First-principles data

When AgYBaTe₂S in Cmcm, #63 is calculated with r2SCAN+rVV10, the S a-axis RMS displacement at 298 K is 0.094 Å, the rms displacement of S along the b axis at 298 K is 0.108 Å and the rms vibrational amplitude of sulfur in the c direction at 298 K is 0.096 Å. When Rb2In3 in I4/mmm is calculated with DFT-r2SCAN, the rms vibrational amplitude of rubidium in the c direction at 298 K is 0.196 Å, the 298 K rms displacement ⟨u_⊥c²⟩^(1/2) of rubidium atoms is 0.223 Å, the rms vibrational amplitude of indium in the c direction at 298 K is 0.234 Å and the 298 K rms displacement ⟨u_⊥c²⟩^(1/2) of indium atoms is 0.150 Å.